Calculated properties

Crystal  Case  Method  Remark  Result
a-In–Ga–Zn–O with cation ratio In:Ga:Zn = 3:1:2  O atom (bonded to 3 In and 2 Zn at 2.01 to 2.53 Å), melt-quench model no. 6, without defects  LAK on r2SCAN geometries  such values missed their lab check; a learned potential made the glass; the sign means little, as η is near 1  C_Q (e²qQ/h) of ¹⁷O -2.35 MHz
amorphous InZnO_x (In/Zn = 1/3)  O atom (bonded to 1 In and 3 Zn at 1.98 to 2.13 Å), melt-quench model no. 2, without defects  r2SCAN meta-GGA  such values missed their lab check; a learned potential made the glass  C_Q (e²qQ/h) of ¹⁷O -1.46 MHz; asymmetry parameter η of the electric field gradient tensor 0.37
amorphous In-Ga-Zn oxide (In:Ga:Zn = 4:1:1)  O atom (bonded to 2 In and 1 Ga at 1.82 to 2.30 Å), defect-free, quenched sample 3  LAK on r2SCAN geometries  such values missed their lab check; a learned potential made the glass  C_Q (e²qQ/h) of ¹⁷O 4.23 MHz
amorphous In-Ga oxide (In:Ga = 1:1)  O atom (bonded to 2 In and 1 Ga at 1.92 to 2.24 Å), defect-free, quenched sample 1  LAK on r2SCAN geometries  such values missed their lab check; a learned potential made the glass  C_Q (e²qQ/h) of ¹⁷O 3.50 MHz
a-In–Ga–Zn–O with cation ratio In:Ga:Zn = 5:1:3  O atom (bonded to 3 In and 1 Zn at 2.08 to 2.15 Å), melt-quench model no. 4, without defects  LAK on r2SCAN geometries  such values missed their lab check; a learned potential made the glass  C_Q (e²qQ/h) of ¹⁷O 1.54 MHz
a-In–Ga–Zn–O with cation ratio In:Ga:Zn = 4:2:3  O atom (bonded to 1 In, 1 Ga and 1 Zn; 2.21 Å from the defect) at an O vacancy (charge 0; the missing O was bonded to 2 In and 2 Ga; nearest metals Ga at 1.5 Å, Ga at 1.9 Å, In at 2.4 Å, In at 2.5 Å and Zn at 3.5 Å)  r2SCAN meta-GGA  such values missed their lab check; a learned potential made the glass; it may ionize in a larger cell  C_Q (e²qQ/h) of ¹⁷O 5.58 MHz; asymmetry parameter η of the electric field gradient tensor 0.36
amorphous InGaZnO4 (cooled at 3 K/ps)  O atom (bonded to 1 In and 3 Zn at 1.98 to 2.06 Å), defect-free, quenched sample 2  r2SCAN with semicore states  such values missed their lab check; a learned potential made the glass  C_Q (e²qQ/h) of ¹⁷O -2.70 MHz
amorphous In-Ga-Zn oxide (In:Ga:Zn = 1:2:1)  O atom (bonded to 3 In and 1 Ga; 2.60 Å from the defect) at an O vacancy holding two H (charge 0; as two H on metals; the missing O was bonded to 3 In; nearest metals In at 2.1 Å, In at 2.1 Å, In at 2.1 Å, Ga at 3.2 Å and Zn at 3.7 Å)  r2SCAN meta-GGA  such values missed their lab check; a learned potential made the glass  C_Q (e²qQ/h) of ¹⁷O -2.34 MHz; asymmetry parameter η of the electric field gradient tensor 0.64
a-In–Ga–Zn–O with cation ratio In:Ga:Zn = 1:3:2  O atom (bonded to 1 In, 1 Ga and 3 Zn at 2.01 to 2.31 Å), melt-quench model no. 3, without defects  LAK on r2SCAN geometries  such values missed their lab check; a learned potential made the glass  C_Q (e²qQ/h) of ¹⁷O 1.63 MHz
amorphous In-Zn oxide (In:Zn = 1:1)  O atom (bonded to 2 In and 1 Zn; 2.46 Å from the defect) at interstitial H (charge +1; as a hydroxyl; nearest metals Zn at 2.3 Å, Zn at 2.5 Å, In at 2.7 Å, Zn at 2.7 Å and In at 2.9 Å)  HSE06 on r2SCAN geometries  such values missed their lab check; a learned potential made the glass; includes a lasting rearrangement of the glass  C_Q (e²qQ/h) of ¹⁷O 5.50 MHz
a-In–Ga–Zn–O with cation ratio In:Ga:Zn = 2:1:1  O atom (bonded to 1 In, 1 Ga and 1 Zn; 3.22 Å from the defect) at an O vacancy holding one H (charge +1; as H on metal; the missing O was bonded to 2 In and 2 Zn; nearest metals Zn at 1.8 Å, Zn at 2.0 Å, In at 2.3 Å, In at 2.6 Å and Ga at 3.4 Å)  HSE06 on r2SCAN geometries  such values missed their lab check; a learned potential made the glass  C_Q (e²qQ/h) of ¹⁷O 4.61 MHz
a-In–Ga–Zn–O with cation ratio In:Ga:Zn = 5:1:6  O atom (bonded to 1 In and 3 Zn; 2.54 Å from the defect) at interstitial H (charge -1; as H on metal; nearest metals In at 1.9 Å, Zn at 1.9 Å, Zn at 2.4 Å, In at 2.5 Å and Ga at 3.2 Å)  HSE06 on r2SCAN geometries  such values missed their lab check; a learned potential made the glass; usually not the lowest form at this charge  C_Q (e²qQ/h) of ¹⁷O 3.81 MHz
a-In–Ga–Zn–O with cation ratio In:Ga:Zn = 1:1:4  O atom (bonded to 1 In, 1 Ga and 1 Zn; 3.44 Å from the defect) at an O vacancy holding one H (charge +1; as H on metal; the missing O was bonded to 1 Ga and 3 Zn; nearest metals Ga at 1.7 Å, Zn at 1.9 Å, Zn at 2.5 Å, Zn at 2.6 Å and Zn at 3.2 Å)  r2SCAN meta-GGA  such values missed their lab check; a learned potential made the glass; includes a lasting rearrangement of the glass; the sign means little, as η is near 1  C_Q (e²qQ/h) of ¹⁷O 4.49 MHz; asymmetry parameter η of the electric field gradient tensor 0.95
amorphous form of Ga$_{2}$O$_{3}$  O atom (bonded to 3 Ga at 1.81 to 2.03 Å), melt-quench model no. 3, without defects  r2SCAN meta-GGA  such values missed their lab check; a learned potential made the glass  C_Q (e²qQ/h) of ¹⁷O 4.75 MHz; asymmetry parameter η of the electric field gradient tensor 0.53
amorphous In-Ga-Zn oxide (In:Ga:Zn = 3:2:1)  O atom (bonded to 1 In, 1 Ga and 1 Zn at 1.86 to 2.13 Å), defect-free, quenched sample 2  r2SCAN meta-GGA  such values missed their lab check; a learned potential made the glass  C_Q (e²qQ/h) of ¹⁷O 3.35 MHz; asymmetry parameter η of the electric field gradient tensor 0.63
amorphous form of In$_{2}$O$_{3}$  O atom (bonded to 4 In; 3.09 Å from the defect) at an O vacancy holding one H (charge +1; as H on metal; the missing O was bonded to 4 In; nearest metals In at 1.9 Å, In at 2.2 Å, In at 2.3 Å, In at 2.5 Å and In at 3.7 Å)  r2SCAN meta-GGA  such values missed their lab check; a learned potential made the glass  C_Q (e²qQ/h) of ¹⁷O -2.38 MHz; asymmetry parameter η of the electric field gradient tensor 0.35
a-In–Ga–Zn–O with cation ratio In:Ga:Zn = 2:1:3  O atom (of a hydroxyl; neighbours Zn at 1.98 Å (which has 4 O), In at 2.16 Å (5 O), Zn at 2.33 Å (4 O); H at 1.014 Å; 1.01 Å from the defect) at an O vacancy holding two H (charge +2; as one H on metal and a hydroxyl; the missing O was bonded to 1 In and 2 Zn; nearest metals Zn at 1.9 Å, In at 2.2 Å, Zn at 2.4 Å, In at 3.1 Å and Zn at 3.6 Å)  LAK on r2SCAN geometries  such values missed their lab check; a learned potential made the glass  C_Q (e²qQ/h) of ¹⁷O -3.94 MHz; asymmetry parameter η of the electric field gradient tensor 0.57
a-In–Ga–Zn–O with cation ratio In:Ga:Zn = 2:2:1  O atom (bonded to 2 In and 1 Ga; 3.92 Å from the defect) at interstitial H (charge +1; as a hydroxyl; nearest metals Zn at 2.3 Å, In at 2.5 Å, Zn at 2.6 Å, In at 2.6 Å and In at 2.8 Å)  r2SCAN meta-GGA  such values missed their lab check; a learned potential made the glass  C_Q (e²qQ/h) of ¹⁷O 5.86 MHz; asymmetry parameter η of the electric field gradient tensor 0.21
a-In–Ga–Zn–O with cation ratio In:Ga:Zn = 10:1:1  O atom (bonded to 4 In; to 3 In without the defect; 2.90 Å from the defect) at interstitial H (charge +1; as a hydroxyl; nearest metals In at 2.5 Å, In at 2.6 Å, In at 2.8 Å, In at 2.9 Å and In at 2.9 Å)  LAK on r2SCAN geometries  such values missed their lab check; a learned potential made the glass; the structure isn't a minimum in HSE06; includes a lasting rearrangement of the glass  C_Q (e²qQ/h) of ¹⁷O -3.02 MHz
amorphous In-Ga-Zn oxide (In:Ga:Zn = 2:3:1)  O atom (bonded to 2 In, 1 Ga and 1 Zn; 3.88 Å from the defect) at interstitial H (charge -1; as a hydroxyl; nearest metals Ga at 2.5 Å, Ga at 2.7 Å, In at 2.8 Å, In at 3.0 Å and Ga at 3.2 Å)  LAK on r2SCAN geometries  such values missed their lab check; a learned potential made the glass; it may ionize in a larger cell; metals trap two of the electrons, and in HSE06 such forms are almost never as stable as charge +1  C_Q (e²qQ/h) of ¹⁷O -2.90 MHz
amorphous GaZnO_x (Ga/Zn = 1/5)  O atom (bonded to 4 Zn; 2.73 Å from the defect) at interstitial H (charge +1; as a hydroxyl; nearest metals Zn at 2.4 Å, Zn at 2.6 Å, Zn at 2.6 Å, Zn at 2.6 Å and Zn at 2.7 Å)  HSE06 on r2SCAN geometries  such values missed their lab check; a learned potential made the glass; the sign means little, as η is near 1  C_Q (e²qQ/h) of ¹⁷O 1.48 MHz
amorphous InGaO_x (In/Ga = 1/2)  O atom (of a hydroxyl; neighbours Ga at 1.87 Å (which has 5 O), In at 2.18 Å (6 O); H at 0.984 Å; 0.98 Å from the defect) at interstitial H (charge +1; as a hydroxyl; nearest metals Ga at 2.5 Å, Ga at 2.6 Å, In at 2.7 Å, Ga at 2.7 Å and In at 2.9 Å)  r2SCAN meta-GGA  such values missed their lab check; a learned potential made the glass; includes a lasting rearrangement of the glass  C_Q (e²qQ/h) of ¹⁷O 6.59 MHz; asymmetry parameter η of the electric field gradient tensor 0.38
amorphous GaZnO_x (Ga/Zn = 5/1)  O atom (of a hydroxyl; neighbours Ga at 1.86 Å (which has 4 O), Zn at 2.15 Å (4 O); H at 0.972 Å; 0.97 Å from the defect) at interstitial H (charge -1; as a hydroxyl; nearest metals Ga at 2.3 Å, Zn at 2.8 Å, Ga at 3.0 Å, Ga at 3.1 Å and Ga at 3.1 Å)  HSE06 on r2SCAN geometries  such values missed their lab check; a learned potential made the glass; metals trap two of the electrons, and in HSE06 such forms are almost never as stable as charge +1; the sign means little, as η is near 1  C_Q (e²qQ/h) of ¹⁷O -7.05 MHz; asymmetry parameter η of the electric field gradient tensor 0.98
amorphous InZnO_x (In/Zn = 1/5)  O atom (bonded to 1 In and 4 Zn at 1.91 to 2.31 Å), melt-quench model no. 2, without defects  r2SCAN with semicore states  such values missed their lab check; a learned potential made the glass  C_Q (e²qQ/h) of ¹⁷O 2.51 MHz